At the r2SCAN level, yttrium indium silicide (Y$_{2}$InSi$_{2}$) [P4/mbm] shows a spectral width of the hyperbolic region of 0.00 eV, a chroma C* of 4, a L* value of 77, a CIELAB red–green component of 3, a CIE 1976 colour parameter b* of -2 and a smallest eigenvalue of the plasma frequency tensor of 3.53 eV.

According to r2SCAN, the Zr-Cu-Al compound Zr$_{3}$CuAl$_{5}$ [P-3m1] has a spectral width of the hyperbolic region of 0.00 eV, a chroma C* of 2, a L* value of 78, a CIELAB red–green component of 0.00, a CIE 1976 colour parameter b* of 2 and a smallest eigenvalue of the plasma frequency tensor of 2.38 eV.

At the r2SCAN level, BaCaCuGa [Amm2] shows a spectral width of the hyperbolic region of 0.00 eV, a chroma C* of 5, a L* value of 77, a CIELAB red–green component of 0.00, a CIE 1976 colour parameter b* of 5 and a smallest eigenvalue of the plasma frequency tensor of 2.31 eV.

According to r2SCAN, ordered Sr$_{0.5}$Ca$_{0.5}$Tl$_{2}$In [I4/mmm] has a spectral width of the hyperbolic region of 0.00 eV, a chroma C* of 3, a L* value of 93, a CIELAB red–green component of -1, a CIE 1976 colour parameter b* of 3 and a smallest eigenvalue of the plasma frequency tensor of 7.07 eV.

According to r2SCAN+rVV10, CaMgC3P [R-3m] has a spectral width of the hyperbolic region of 0.42 eV, a chroma C* of 10, a L* value of 44, a CIELAB red–green component of 9, a CIE 1976 colour parameter b* of -4 and a smallest eigenvalue of the plasma frequency tensor of 1.12 eV.

At the r2SCAN level, the Ca-Pd-Au compound CaPdAu [Pnma] shows a spectral width of the hyperbolic region of 0.00 eV, a chroma C* of 7, a L* value of 75, a CIELAB red–green component of 2, a CIE 1976 colour parameter b* of 7 and a smallest eigenvalue of the plasma frequency tensor of 3.71 eV.

According to r2SCAN+rVV10, the Sr-Cd-Bi compound SrCdBi$_{2}$ [I4/mmm] has a spectral width of the hyperbolic region of 1.02 eV, a chroma C* of 11, a L* value of 73, a CIELAB red–green component of 0.00, a CIE 1976 colour parameter b* of -11 and a smallest eigenvalue of the plasma frequency tensor of 0.84 eV.

At the r2SCAN level, platinum thallium arsenide (Pt$_{5}$TlAs) [P4/mmm] shows a spectral width of the hyperbolic region of 0.00 eV, a chroma C* of 5, a L* value of 84, a CIELAB red–green component of -2, a CIE 1976 colour parameter b* of 4 and a smallest eigenvalue of the plasma frequency tensor of 2.78 eV.

At the r2SCAN level, CaZn [Pm-3m] shows a spectral width of the hyperbolic region of 0.00 eV, a chroma C* of 10, a L* value of 77, a CIELAB red–green component of -8, a CIE 1976 colour parameter b* of -5 and a smallest eigenvalue of the plasma frequency tensor of 6.32 eV.

At the r2SCAN level, CaMg2Sn2 [I4/mmm] shows a spectral width of the hyperbolic region of 1.14 eV, a chroma C* of 7, a L* value of 79, a CIELAB red–green component of -2, a CIE 1976 colour parameter b* of -7 and a smallest eigenvalue of the plasma frequency tensor of 1.45 eV.

At the r2SCAN level, Y4Pt3 [P4/mmm] shows a spectral width of the hyperbolic region of 0.00 eV, a chroma C* of 17, a L* value of 78, a CIELAB red–green component of 4, a CIE 1976 colour parameter b* of 16 and a smallest eigenvalue of the plasma frequency tensor of 4.13 eV.

At the r2SCAN level, LiMgIn [P3m1] shows a spectral width of the hyperbolic region of 0.00 eV, a chroma C* of 8, a L* value of 87, a CIELAB red–green component of -2, a CIE 1976 colour parameter b* of -8 and a smallest eigenvalue of the plasma frequency tensor of 4.88 eV.

At the r2SCAN level, LiPtSb [Pnma] shows a spectral width of the hyperbolic region of 0.00 eV, a chroma C* of 10, a L* value of 79, a CIELAB red–green component of 3, a CIE 1976 colour parameter b* of 10 and a smallest eigenvalue of the plasma frequency tensor of 4.66 eV.

At the r2SCAN level, the Li-Pd-Ga compound Li$_{7}$Pd$_{4}$Ga$_{5}$ [P-43m] shows a spectral width of the hyperbolic region of 0.00 eV, a chroma C* of 10, a L* value of 87, a CIELAB red–green component of 8, a CIE 1976 colour parameter b* of 6 and a smallest eigenvalue of the plasma frequency tensor of 6.37 eV.

According to r2SCAN, Y2Mo3Pb4 [Immm] has a spectral width of the hyperbolic region of 0.00 eV, a chroma C* of 1, a L* value of 80, a CIELAB red–green component of 0.00, a CIE 1976 colour parameter b* of -1 and a smallest eigenvalue of the plasma frequency tensor of 1.35 eV.

According to r2SCAN, SrMgAl2 [Cmcm] has a spectral width of the hyperbolic region of 0.00 eV, a chroma C* of 5, a L* value of 78, a CIELAB red–green component of 5, a CIE 1976 colour parameter b* of 0.00 and a smallest eigenvalue of the plasma frequency tensor of 3.04 eV.

According to r2SCAN, Zr3Cu4Si4 [Immm] has a spectral width of the hyperbolic region of 0.00 eV, a chroma C* of 2, a L* value of 77, a CIELAB red–green component of -1, a CIE 1976 colour parameter b* of -2 and a smallest eigenvalue of the plasma frequency tensor of 3.15 eV.

According to r2SCAN, the Li-Pt-Ga compound LiPt$_{2}$Ga [Fm-3m] has a spectral width of the hyperbolic region of 0.00 eV, a chroma C* of 5, a L* value of 81, a CIELAB red–green component of 0.00, a CIE 1976 colour parameter b* of 5 and a smallest eigenvalue of the plasma frequency tensor of 6.73 eV.

According to r2SCAN, Ta2Nb3 [Fmmm] has a spectral width of the hyperbolic region of 0.00 eV, a chroma C* of 4, a L* value of 75, a CIELAB red–green component of 3, a CIE 1976 colour parameter b* of -3 and a smallest eigenvalue of the plasma frequency tensor of 7.43 eV.

At the r2SCAN level, zirconium nickel silicide (Zr$_{2}$Ni$_{3}$Si$_{4}$) [Cmce] shows a spectral width of the hyperbolic region of 0.00 eV, a chroma C* of 2, a L* value of 74, a CIELAB red–green component of 2, a CIE 1976 colour parameter b* of 1 and a smallest eigenvalue of the plasma frequency tensor of 2.39 eV.

At the r2SCAN level, Ir$_{6}$GeP$_{2}$ [I4/mmm] shows a spectral width of the hyperbolic region of 0.00 eV, a chroma C* of 6, a L* value of 69, a CIELAB red–green component of 5, a CIE 1976 colour parameter b* of -3 and a smallest eigenvalue of the plasma frequency tensor of 7.36 eV.

At the r2SCAN+rVV10 level, eta-Ti$_{3}$N$_{2}$ shows a spectral width of the hyperbolic region of 0.00 eV, a chroma C* of 6, a L* value of 80, a CIELAB red–green component of -1, a CIE 1976 colour parameter b* of 6 and a smallest eigenvalue of the plasma frequency tensor of 2.53 eV.

At the r2SCAN level, the Ca-Cu-Zn compound CaCu$_{3}$Zn$_{2}$ [P6/mmm] shows a spectral width of the hyperbolic region of 0.00 eV, a chroma C* of 13, a L* value of 89, a CIELAB red–green component of 3, a CIE 1976 colour parameter b* of 12 and a smallest eigenvalue of the plasma frequency tensor of 5.98 eV.

According to r2SCAN, the Ti-Pt-Al compound TiPtAl [P6$_{3}$/mmc] has a spectral width of the hyperbolic region of 0.00 eV, a chroma C* of 3, a L* value of 78, a CIELAB red–green component of 2, a CIE 1976 colour parameter b* of 2 and a smallest eigenvalue of the plasma frequency tensor of 3.76 eV.